First-principles data

LaRhBN [P4/nmm], (001) surface, 7.5 Å film | r2SCAN | average DOS within approximately ±0.2 eV of the Fermi level 0.300 states/eV per atom
Mg2Cu [Fddd] | PBEsol | average DOS within approximately ±0.4 eV of the Fermi level 0.335 states/eV per atom
tetragonal PuOF [#129] | BEEF-vdW (remark: doubtful) | average DOS within approximately ±0.4 eV of the Fermi level 1.326 states/eV per atom | spin polarisation of the electronic states near the Fermi level 100 %
tetragonal HfTiCu₃ [#129], tantalum substitutional on hafnium (TaHf), 1/8 substitution | r²SCAN+SOC (remark: doubtful: it includes the strain energy of another functional's geometry) | substitution energy 0.78 eV
MgLaSn [P63/mmc] | r2SCAN | unit-cell edge length a 4.978 Å | unit-cell parameter c 7.793 Å
NiTa2S6, sheet | SOGGA | electron work function 5.53 eV
CuNi3V4O14 [P1] | r2SCAN | atomic volume 13.1 Å³ per atom
orthorhombic Sc₃CAs (100) [#63], slab thickness = 3.5 Å | r2SCAN | specific surface energy 1.37 J m-2
tetragonal MgY₂Sc (110) [#99], slab thickness = 7.4 Å | HISS | electron work function 2.97 eV
tetragonal RuIr₃ [#139], cobalt substitutional on ruthenium (CoRu), 1/8 substitution | SevenNet-l3i5 (machine-learned potential) | substitution energy 0.03 eV
orthorhombic Cd₂STe (010) [#26], slab thickness = 15.0 Å | PBEsol | IP 5.20 eV
hexagonal MgCu₅ [#191], neutral magnesium vacancy (VMg), Cu-rich case, periodic cell with 36 atoms | r²SCAN+rVV10 (remark: doubtful) | defect formation enthalpy ΔHf 2.28 eV